When Mg on Al's site next to Zn on Al's site in wurtzite AlN in P63mc (charge 0, spin 1, about Cs symmetry, nucleus: N with 3 Al at 1.92 to 1.93 Å and 1 Zn at 2.13 Å, 3.36 Å from the atom with the most spin) is calculated with hybrid DFT (HSE06), the smallest-magnitude principal value of the ¹⁴N hyperfine tensor is -6.02 MHz, the nitrogen-14 hyperfine interaction tensor eigenvalue with the middle absolute value is -6.53 MHz, the largest-magnitude principal value of the ¹⁴N hyperfine tensor is 35.2 MHz and the core-polarization correction to the ¹⁴N Fermi-contact hyperfine coupling is -14.1 MHz.
When the adsorbed product of the step Cu(acac)2 → Cu(acac)* + acac* on clean (111) surface of rhodium (surface coverage 1.01 nm⁻²) is calculated with r2SCAN on r2SCAN+rVV10 geometries (remark: the product may have lower forms), the Φ_(surface+adsorbate) is 4.03 eV.
We ran harmonic transition-state theory on rev-vdW-DF2 on the splitting of surface-bound HCOOH into surface-bound HCOO and H on the ruthenium (10-15) surface already carrying 1.8 ethylcyclopentadienyl ligands per square nanometer (lateral cell area: 1.69 nm²) (remark: this method missed its lab check on clean surfaces' barriers) and found that its log10(k$_{rev}$/s⁻¹) at 300 °C, per site at unit coverages is -2.5.
When O vacancy with 2 added H atoms near the amorphous HfO$_{2}$/amorphous SiO$_{2}$ interface (2.7 Å into the a-HfO$_{2}$ from interface 1) is calculated with DFT (r2SCAN) (remark: one site in one model; a metastable level in HSE06; the glass itself may hold the carrier; the passivant doesn't stay bonded at the defect; the same calculation in HSE06 missed its lab check), the (+3/+2) charge transition level above the a-HfO$_{2}$ VBM is 0.43 eV.
We ran r2SCAN+rVV10 on a single Co adatom on the Co/Cu(111) surface alloy with 25% Co in the top layer (remark: not checked against measurements; the added element's arrangement is assumed) and found that its adatom–surface atom exchange barrier, E$_{ex}$ is 1.488 eV.
We ran detailed balance with unit sticking on rev-vdW-DF2 on cyclic CH$_{2}$CH$_{2}$CH$_{2}$CHCH adsorbed on the Ir(100) surface (remark: this method missed its lab check on binding energies) and found that its log10 of the thermal desorption rate constant k$_{des}$ in s⁻¹ at 200 °C is -1.9, its log10 of the thermal desorption rate constant k$_{des}$ in s⁻¹ at 300 °C is 1.5 and its log10 of the thermal desorption rate constant k$_{des}$ in s⁻¹ at 400 °C is 3.9.
We ran r2SCAN+rVV10 on the etch step CCl4(g) → CCl3 (on 2 Ta) + Cl (on 1 Ta), where the CCl3 is held only through its Cl, with no bond from its C to the surface (CCl4 breaking its C-Cl bond) on pristine TaC(100) surface (A = 1.29 nm² per surface cell) (remark: not checked against measurements; no saddle was found) and found that its barrier height measured from the initial state of the reaction path is 0.00 eV.
We ran r2SCAN+rVV10 on the reaction Si-O + HBr → Si-Br + H-O of one molecule with one Si-O bond in normal-density amorphous SiO$_{2}$ generated by bond switching (pristine network before the molecule arrives, at one representative 1.6 Å bond from the attacked Si in its SiO4 unit to the leaving O, which bridges 2 Si at 155°) (remark: the glass is a bond-switching model) and found that its Bader atomic charge Q of the attacked silicon centre is 3.26 e and its QTAIM charge of the leaving O atom is -1.64 e.
We ran harmonic transition-state theory on r2SCAN+rVV10//rev-vdW-DF2 on the reaction Mo(CO)2* → Mo(CO)* + CO* on Si-terminated Mo5Si3(110) (remark: the same calculation in rev-vdW-DF2 missed its lab check on barriers; only an estimate, as no saddle converged) and found that its log10(k$_{f}$/s⁻¹) at 200 °C is 5.4, its log10(k$_{f}$/s⁻¹) at 300 °C is 6.7, its log10(k$_{f}$/s⁻¹) at 400 °C is 7.5 and its log10(k$_{rev}$/s⁻¹) at 300 °C, per site at unit coverages is 6.5.
When isolated Co_ad on Pt(111) with a 1/4 ML C adlayer is calculated with r2SCAN+rVV10 (remark: the added element's arrangement is assumed), the d(ad–C), shortest, most stable site is 1.85 Å, the height above the topmost atom of the clean surface at the most stable adsorption site is 0.94 Å, the Bader charge at the lowest-energy site is 0.73 e and the unsigned Hirshfeld spin moment of the adatom in its ground-state adsorption site is 2.10 Bohr magnetons.
When iPrOH adsorbed on bare bixbyite In2O3(111) (undissociated, 0.56 molecules/nm²) is calculated with rev-vdW-DF2//r2SCAN+rVV10, the E$_{ad}$ (negative values indicate attraction to the surface) is -1.11 eV.
We ran DFT (r2SCAN) on magnesium on the hafnium site neighboring tungsten on the hafnium site ($\mathrm{Mg_{Hf}}$–$\mathrm{W_{Hf}}$) in monoclinic hafnium dioxide (lowest-energy configuration for each charge state) (remark: not checked against measurements) and found that its relaxation volume of the defect with charge -1, electron chemical potential at the VBM is -3.3 Å^3 and its ΔV$_{rel}$ (q = -1, E$_{F}$ = E$_{C}$) is -4.2 Å^3.
When an ordered monolayer of the carboxylic acid C13H26O2 (R-COOH → RCOO* + ½ H2, R = dodecyl) on (111) face of bare nickel (grafting density 3.85 molecules/nm², 1 per simulation cell) is calculated with rev-vdW-DF2 (remark: this kind of calculation missed its lab check; such tilts were far too large), the tail tilt angle θ from the surface normal is 48 degrees.
When Na on Ge's site in Ge4SeS3 in P-1 (an ordered alloy, on the 2i site with 3 S neighbours at a mean 2.44 Å) is calculated with DD-RSH-CAM + a hydrogenic model with r2SCAN's band mass (remark: this method missed its lab check), the (-1/0) defect level above the top of the valence band is 0.04 eV and the (-1/0) defect level below the bottom of the conduction band is 1.53 eV.
We ran rev-vdW-DF2 on the reaction Cu(P(CH3)3)(acac)* → Cu(CH3C(O)CHC(CH2)O)(P(CH3)3)* + H* on Al-terminated θ-CuAl2(001) precovered with 15.9 Al per nm² (1.83 nm² cell, acac: acetylacetonate) (remark: this method missed its lab check on clean surfaces' barriers; the surface itself rearranges; the clean surface was searched harder than the layer; it binds differently on the clean surface) and found that its ΔE$_{a}$,app (covered − clean), with gas-phase reference states is 0.35 eV.
We ran DFT (r2SCAN) on an O atom (bonded to 2 Ga and 1 Zn; 3.91 Å from the defect) at an O vacancy holding two H (charge +2; as one H on metal and a hydroxyl; the missing O was bonded to 2 Ga and 1 Zn; nearest metals Ga at 1.7 Å, Ga at 1.9 Å, Zn at 2.3 Å, Zn at 2.7 Å and Ga at 3.4 Å) in non-crystalline Ga-Zn oxide of metal composition Ga:Zn = 1:1 (remark: such values missed their lab check; a learned potential made the glass) and found that its C_Q (e²qQ/h) of ¹⁷O is 4.93 MHz and its asymmetry parameter of the nuclear quadrupole interaction is 0.29.
We ran PBEsol on r2SCAN geometries on O on N's site (4.3 Å into the electrode from the electrode's outer plane; nearest its centre are O at 0.0 Å, Ti at 2.2 Å and Ti at 2.2 Å) in a stack of amorphous ZrO$_{2}$ layer between (001)-oriented TiN electrodes with an additional 5.2 oxygen atoms per square nanometre (remark: atoms' shifts narrowly missed their lab check; one small model of the interface) and found that its defect-caused initial-state shift of the Ti 2p binding energy averaged over the 4 atoms 2.2 Å from the defect's center that form the 3rd highest-valued of 3 sorts there is 0.01 eV, its defect-induced initial-state Ti 2p binding-energy shift for one atom 2.2 Å from the defect center (2nd highest value among 3 site types at that distance) is 0.12 eV, its initial-state Ti 2p core-level shift (CLS) in binding energy due to the defect for a single atom at 2.2 Å from its centre (highest in value of 3 inequivalent sites there) is 0.20 eV and its initial-state ΔBE(N 1s) due to the defect (avg. of 10 atoms, 3.0 Å from defect center) is 0.06 eV.
When an O atom (bonded to 3 In and 1 Zn; 3.42 Å from the defect) at interstitial H (charge +1; as a hydroxyl; nearest metals Zn at 2.4 Å, In at 2.6 Å, In at 2.7 Å, In at 2.8 Å and Zn at 2.8 Å) in non-crystalline In-Zn oxide of metal composition In:Zn = 5:1 is calculated with DFT (r2SCAN) (remark: such values missed their lab check; a learned potential made the glass), the C_Q (e²qQ/h) of ¹⁷O is -0.84 MHz and the asymmetry parameter of the nuclear quadrupole interaction is 0.60.
We ran r2SCAN ΔSCF on r2SCAN+rVV10 geometries on a surface Zr atom (bonded to 6 O and H; 1.8 Å below the adsorbate-free surface's top heavy atom) beside intact adsorbed SiH2(NHtBu)2 on hydroxylated m-ZrO$_{2}$(-111) at a bridging OH coverage of 4.5 nm⁻² (surface coverage 0.75 nm⁻²) (remark: its lab check passed, but had no case like this; a bond of the surface opens; less sure for a transition metal in a compound) and found that its Zr 3d5/2 core-level shift with respect to the substrate line is 0.05 eV, its Zr 3d5/2 initial-state shift vs. the substrate line is 0.04 eV and its screening component of the substrate-referenced zirconium 3d5/2 binding-energy shift is 0.01 eV.
We ran transition-state theory with Eckart tunneling on ωB97M-V//ωB97X-D3(BJ) on the gas-phase abstraction MoH2(EtCp)2 + CH3 → MoH(EtCp)2 + CH4 (remark: not checked against measurements) and found that its log₁₀ of the rate coefficient in cm³ molecule⁻¹ s⁻¹ at 100 °C in the high-pressure limit is -13.9, its log₁₀ of the rate coefficient in cm³ molecule⁻¹ s⁻¹ at 200 °C in the high-pressure limit is -13.7, its log₁₀ of the rate coefficient in cm³ molecule⁻¹ s⁻¹ at 300 °C in the high-pressure limit is -13.5 and its log₁₀ of the rate coefficient in cm³ molecule⁻¹ s⁻¹ at 400 °C in the high-pressure limit is -13.4.
When the TiN/o-Hf$_{0.5}$Zr$_{0.5}$O$_{2}$/TiN stack in short circuit ((001)-oriented Pca2_1 film, Ti-terminated (111) electrodes) (8 cation planes thick, ordered alloy, rock-salt TiN strained to fit the film, abrupt single-domain model, polarization counted from cubic fluorite, with 1/2 O removed and 1/2 N added for each outermost cation at its top interface, polarized toward the top interface) is calculated with TASK on r2SCAN+rVV10 geometries (remark: the same calculation in HSE06 missed its lab check; the film became distorted at an interface), the electron injection barrier at the electrode from which the polarization points away is 1.22 eV, the electron Schottky barrier height with polarization pointing toward the interface is 0.75 eV, the Schottky barrier for holes Φ$_{Bp}$ (P away from the contact) is 4.11 eV and the Schottky barrier for holes Φ$_{Bp}$ (P toward the contact) is 4.58 eV.
We ran rev-vdW-DF2 on the dissociation of adsorbed Si$_{3}$H$_{8}$ into adsorbed SiH$_{3}$SiH$_{2}$SiH$_{2}$ and H on the Cl-covered, Si-terminated NiSi$_{2}$(111) surface (8.7 Cl nm⁻²) (lateral cell area: 1.15 nm²) (remark: the surface itself rearranges; the layer rearranges into a higher form than its reference, and a lower one may exist) and found that its TS Si···H distance (bond cleavage) is 1.90 Å, its ν$_{imag}$ of the transition state (magnitude, slab frozen) is 901 cm^-1, its q$_{ads}$(TS), net Bader charge is -0.04 e and its ZPE correction to E$_{a}$,fwd is -0.07 eV.
We ran optB88-vdW//rev-vdW-DF2 on the reaction Ti(N(CH3)2)3(Cp)* → Ti(N(CH3)2)2(Cp)* + N(CH3)2* on Si-terminated C54-TiSi2(111) precovered with 3.3 N(CH3)2 per nm² (lateral cell area: 1.82 nm²) (remark: the same calculation in rev-vdW-DF2 missed its lab check on clean surfaces' barriers; it binds differently on the clean surface) and found that its ΔE$_{a}$,app (covered − clean), with gas-phase reference states is 1.45 eV.
When CH$_{4}$ on GaAs(110) with every top Ga capped by one OH and every top As capped by one H (undissociated, 0.74 molecules/nm²) is calculated with rev-vdW-DF2//r2SCAN+rVV10 (remark: not checked against measurements; the surface is metastable, as it has a lower form), the E$_{ad}$ (negative values indicate attraction to the surface) is -0.12 eV.
When Ir randomly substituted for Ni in nickel monosilicide in Pnma (c = 12.0/100 per lattice site, or 24% relative to Ni sites only) is calculated with DFT-PBEsol, the typical Ir–Ir NN distance is 2.85 Å, the typical nearest-neighbor distance from Ir to Ni is 2.71 Å, the typical nearest-neighbor distance from Ir to Si is 2.35 Å, the typical Ni–Ni NN distance is 2.67 Å, the typical nearest-neighbor distance from Ni to Si is 2.28 Å and the typical Si–Si NN distance is 2.63 Å.
We ran HISS on Co on Mg's site in MgO in Fm-3m (net spin 3 μB at charge 0 and 2 μB at charge -1) (remark: this method missed its lab check) and found that its (-1/0) defect level above the top of the valence band is 5.71 eV and its (-1/0) defect level below the bottom of the conduction band is 2.10 eV.
We ran optB86b-vdW on r2SCAN geometries on Pd migration by the vacancy mechanism in IrSi in Pnma (on Si's site, paired with a vacancy of Si, axes b < a < c, rich limits set by the pure elements or spontaneous vacancies, ignoring other compounds) (remark: the same calculation in r2SCAN missed its lab check; an upper bound; diffusion in real samples may be far faster) and found that its activation energy of diffusion with equilibrium vacancies, Ir-rich is 2.51 eV and its activation energy of diffusion with equilibrium vacancies, Si-rich is 3.81 eV.
We ran rev-vdW-DF2 on the surface reaction CH$_{3}$N(ads) → CH$_{2}$N(ads) + H(ads) on ScSi(010) with mixed Sc/Si termination (c < a < b) (remark: not checked against measurements) and found that its energy of reaction with all species adsorbed separately is -0.01 eV.
We ran rev-vdW-DF2 with spin-orbit coupling on a bilayer of α-In2Se3-type Ga2Te3 (fourfold side down) in AbBcA CbBaC stacking (sites lettered from the bottom, anions in capitals) (remark: not checked against measurements; rough, as the gap is nearly or fully closed; a layer's own planes slip at some shifts, so it may keep its form only by symmetry; a negative gap means that bands overlap) and found that its calculated electronic band gap is -0.10 eV.
We ran HISS on Ge on C's site next to Mg on C's site in C in Fd-3m (net spin 0 μB at charge 0 and 1 μB at charge -1) (remark: it has rearranged away from the named sites; such values missed their lab check) and found that its vertical optical emission energy, conduction band to defect, charge 0 before capture is 0.43 eV, its vertical defect-to-conduction-band transition energy, initial charge -1 is 2.77 eV, its vertical optical emission energy, defect to valence band, charge -1 before capture is 3.25 eV and its vertical excitation energy from the VBM to the defect level, initial charge state 0 is 5.58 eV.
When Ca on Al's site next to Hf on Al's site in α-Al2O3 in R-3c (in its lowest form at each charge) is calculated with DD-r2SCAN (remark: not checked against measurements), the (-1/0) defect level above the top of the valence band is 8.25 eV, the ∂(ε(0/-1) − E$_{VBM}$)/∂P is 14 meV/GPa and the pressure coefficient of the (0/-1) transition level relative to the conduction band, as depth below the CBM is 36 meV/GPa.
We ran rev-vdW-DF2 on an ordered monolayer of the sulfonic acid C12H26O3S (R-SO3H → RSO3* + H*, R = dodecyl, H* on a surface anion) on adsorbate-free rutile-type SnO$_{2}$(110) (grafting density 3.11 molecules/nm², 2 per simulation cell) (remark: not checked against measurements; sensitive to the slab's thickness) and found that its energy change per molecule on reaction of the gas with the uncoated surface (negative if energy is released) is -3.55 eV and its reaction energy per unit area relative to the uncoated surface and gas-phase molecules (negative = favorable) is -11.0 eV/nm².